the gas-phase dissociation MoCpMe⁺ → MoCp + CH3⁺; ωB97M-V//ωB97X-D3(BJ) (remark: not checked against measurements); dissociation energy (T = 0 K) 6.61 eV
gas-phase dissociation HfCpCl3⁺ → HfCl3 + Cp⁺; ωB97M-V//ωB97X-D3(BJ) (remark: not checked against measurements); dissociation energy (T = 0 K) 3.55 eV
gas-phase dissociation YEtCl2⁺ → YEtCl + Cl⁺; ωB97M-V//ωB97X-D3(BJ) (remark: not checked against measurements); dissociation energy (T = 0 K) 10.50 eV
ZrF4(OH2)⁻(g, loosely bound complex) → ZrF3(OH2)⁻(g) + F(g); ωB97M-V//ωB97X-D3(BJ) (remark: not checked against measurements); dissociation energy (T = 0 K) 6.35 eV
gas-phase dissociation AuMe(NH3)⁺ → AuMe + NH3⁺; ωB97M-V//ωB97X-D3(BJ) (remark: not checked against measurements); dissociation energy (T = 0 K) 3.15 eV
breakup of the free negative ion SiF2I⁻ into SiFI⁻ and F fragments; ωB97M-V//ωB97X-D3(BJ) (remark: not checked against measurements); dissociation energy (T = 0 K) 6.44 eV
gas-phase dissociation InH(OMe)⁺ → InH⁺ + OCH3; ωB97M-V//ωB97X-D3(BJ) (remark: not checked against measurements); dissociation energy (T = 0 K) 2.81 eV
the gas-phase dissociation NiOBr⁺ (rearranged) → NiO⁺ + Br; ωB97M-V//ωB97X-D3(BJ) (remark: not checked against measurements); dissociation energy (T = 0 K) 2.21 eV